Calculated properties

| formula | symmetry | system | method | remark | result |
|---|---|---|---|---|---|
| the transition state of the gas-phase silylation Ta(CH3)3Cl2 + Si2H6 → Ta(SiH3)(CH3)3Cl + SiH3Cl | - | singlet path | ωB97X-D3(BJ) | - | Ta-Cl distance (breaking bond) 2.63 Å; Ta-Cl Mayer bond order (breaking bond) 0.47; Si-Si distance (breaking bond) 2.54 Å; Si-Si Mayer bond order (breaking bond) 0.59; Ta-Si distance (forming bond) 2.78 Å; Ta-Si Mayer bond order (forming bond) 0.47 |
| reaction chain-C6* → CCCC* + C2* on Al-terminated γ-TiAl(110) | - | chain-C6: a chain of bare carbon atoms | RPBE//rev-vdW-DF2 | not checked against measurements | reaction energy (each species adsorbed separately) 0.62 eV |
| an adlayer of CN on Ru/Si-terminated CsCl-type RuSi(110) | - | 0.97 nm² cell | rev-vdW-DF2 | the surface itself rearranges | work function (8.2 per nm²) 6.71 eV; mean Bader charge per adsorbate (8.2 per nm²) -0.86 e |
| amorphous HfO2 with 6.7 OH per nm² | - | reaction C6H5S* + H* → PhSH at a full inhibitor layer of benzenethiol (bound by PhSH + OH* → C6H5S* + H2O; 4.2 per nm²), 1.19 nm² cell | transition-state theory on rev-vdW-DF2//r²SCAN+rVV10 | r2SCAN+rVV10 missed its lab check on layers' densities and losses; one patch of a glass that a learned potential made | Arrhenius activation energy of the forward reaction (250 °C) 0.33 eV; log10 of the rate constant of the forward reaction in s⁻¹ (250 °C) 9.8; log10 of the reverse rate constant in s⁻¹ (250 °C) 10.4; Arrhenius activation energy of desorption of the gaseous product (250 °C) 0.98 eV; log10 of the rate constant of desorption of the gaseous product in s⁻¹ (250 °C) 8.6 |
| H–Si(100)(2×1) with one Si–H bond per dimer atom | - | N atom (in C6H18N3Zr; bonded to 2 C and Zr; one of 3 alike) of the adsorbed product of the step Si-H* + Zr(NMe2)4 → Si-Zr(NMe2)3* + HNMe2, coverage 0.85 per nm² | r²SCAN ΔSCF on r²SCAN+rVV10 geometries | not checked against measurements; the product may have lower forms | core-level N 1s binding-energy shift (relative to N bonded to 2 C and Zr in gaseous Zr(NMe2)4) 0.10 eV; initial-state part of the N 1s shift (relative to N bonded to 2 C and Zr in gaseous Zr(NMe2)4) 1.37 eV; final-state (screening) part of the N 1s shift (relative to N bonded to 2 C and Zr in gaseous Zr(NMe2)4) -1.27 eV |
| beta-silicon nitride | #176 | O_i-C_N complex, charge +2, spin 1/2, on the N site with 3 Si at a mean 1.73 Å, about C1 symmetry, nucleus: N with 3 Si at 1.70 to 1.77 Å, 2.87 Å from the atom with the most spin | hybrid DFT (HSE06) | - | principal ¹⁴N hyperfine value (smallest in size) 5.36 MHz; principal ¹⁴N hyperfine value (middle in size) 5.43 MHz; principal ¹⁴N hyperfine value (largest in size) 10.9 MHz; core-polarization part of the isotropic ¹⁴N hyperfine coupling -1.58 MHz |
| the transition state in the aqueous oxidation of the Ge-H bond of GeH2(SiH3)-H (a cluster model of SiGe) by H2O2 | - | 3 further explicit waters, etchant at 1 mol/L, one-step oxidation; at this point: Ge-O forms, H-O forms, Ge-H breaks, O-O breaks and 4 H transfers | B3LYP-D4/C-PCM | - | Ge-H distance (bond to the leaving group) 1.678 Å; magnitude of the imaginary frequency 856 cm-1; Ge-O distance (forming bond) 2.931 Å; angle between the forming bond and the bond to the leaving group 9 degrees |
| α-quartz SiO2(0001) with a surface concentration of geminal silanols of 9.7 × 10¹⁴ cm⁻² | - | ordered monolayer of the aminosilane C6H17NSi (O-H* + R-SiMe2(NMe2) → O-SiMe2R* + HNMe2, R = ethyl), 1.95 molecules per nm², 2 per cell | rev-vdW-DF2 | this kind of calculation missed its lab check; such changes were mostly too negative | change in work function on coating (the step in the vacuum level, with no band bending) -0.97 eV |